DFT results

formula & system & theory & remark & log₁₀(r(Mo(110))/r(hydroxylated Si$_{3}$N$_{4}$)), T = 400 °C & log₁₀(r(Mo(110))/r(hydroxylated Si$_{3}$N$_{4}$)), T = 550 °C \\
\hline
bare Mo(110) vs. β-Si$_{3}$N$_{4}$(0001) (6.0 nm⁻² OH, 6.0 nm⁻² NH) & initial uptake of MoCl5 after the inhibitor ethanol (100 Pa; a full layer wherever it stays), precursor pressure of 10 Pa & transition-state theory on optB88-vdW//r2SCAN+rVV10 (no better than guessing on published processes) & r2SCAN+rVV10 missed its lab check on sticking probabilities; first steps on ideal surfaces, not a film's selectivity; the slab has a lower form; this approach missed its lab check on selectivity; uptake on Mo(110) is rough; uptake on hydroxylated Si3N4 may be too high & 4.2 & 4.2 \\